Calculated properties

Within r²SCAN+rVV10, KAgYCl6 [C2] is found to have a net magnetic moment of 0.00 μB/atom. NaNi2AtO6 [R3] was studied in r²SCAN+U, where its field gradient Vzz (Na) equals 0.70 ×10²¹ V/m², its field gradient's asymmetry (Na) equals 0.00, its quadrupole coupling size (Na) equals 1.76 MHz, its highest NQR line (Na) equals 0.882 MHz, its field gradient Vzz (At) equals -0.68 ×10²¹ V/m² and its field gradient's asymmetry (At) equals 0.00. TbNpPo4 [Imm2] was studied in r²SCAN+rVV10, where its electrons per atom (filled shells, Po 6p) equals 4.3 and its band centre from the Fermi level (filled shells, Po 6p) equals -2.20 eV. Li3Nd2SmTe6 [C2/m] was studied in r²SCAN+rVV10, where its electron mass (along a) equals 0.36 m_e, its electron mass (along b) equals 0.36 m_e and its electron mass (normal to the ab plane) equals 0.44 m_e. Zr6NiSb2 [P-62m] was studied in r²SCAN, where its mean interband ε2 from 800 to 2500 nm equals 33. Sc3Ni4As4 [Immm] was studied in r²SCAN, where its unscreened plasma energy of free electrons equals 2.70 eV, its least unscreened plasma energy over polarisations equals 2.03 eV, its lowest plasmon equals 18.71 eV, its sunlight absorbed by an opaque piece equals 50 %, its daylight through a 10 nm film equals 26 % and its width of hyperbolic range equals 0.00 eV. Na2RhO3 [C2/m] was studied in r²SCAN, where its net magnetic moment equals 0.17 μB/atom. K2La2PaS6 [C2/m] was studied in r²SCAN+rVV10, where its quadrupole coupling size (La) equals 39.8 MHz and its highest NQR line (La) equals 8.53 MHz. HfPt3Zn2 [P-3m1] was studied in r²SCAN, where its interband ε2 (0.5 eV) equals 124, its interband ε2 (0.75 eV) equals 56, its interband ε2 (1 eV) equals 35, its interband ε2 (1.25 eV) equals 21, its interband ε2 (1.5 eV) equals 14 and its interband ε2 (2 eV) equals 10. Within r²SCAN, PdCd2Ga [P63/mmc] is found to have a volume of 18.5 Å³/atom. Within r²SCAN, Y2Ni3AuGe4 [P-4m2] is found to have a colour CIELAB (L*) of 73, a colour CIELAB (a*) of 3, a colour CIELAB (b*) of 1 and a colour CIELAB (C*) of 3. Cu5Sc5O13 [P1] was studied in r²SCAN, where its elastic constant (C45) equals -2.6 GPa, its elastic constant (C46) equals 3.2 GPa and its elastic constant (C56) equals 2.2 GPa. C15H9NO4 [P-1] was studied in r²SCAN+rVV10, where its hole mass (at 9° from b) equals 4.5 m_e and its hole mass (at 6° from [111]) equals 5.9 m_e. NiAs-type manganese antimonide was studied in r²SCAN, where its plasma frequency equals 4.88 eV, its rms Fermi velocity equals 6.92 ×10⁵ m/s, its resistivity times mean free path equals 15.8 ×10⁻¹⁶ Ω m², its lowest plasma frequency equals 4.82 eV, its highest plasma frequency equals 5.00 eV and its resistivity times mean free path along best axis equals 14.3 ×10⁻¹⁶ Ω m². Within r²SCAN, LaPt2Al [P63/mmc] is found to have a states at the Fermi level per eV per atom of its element (La 5d) of 0.54, a states at the Fermi level per eV per atom of its element (La 4f) of 0.084, a states at the Fermi level per eV per atom of its element (Pt 5d) of 0.15 and a states at the Fermi level per eV per atom of its element (Al 3p) of 0.55. Within r²SCAN, TiRh4Pt4 [Cm] is found to have a volume of 14.5 Å³/atom.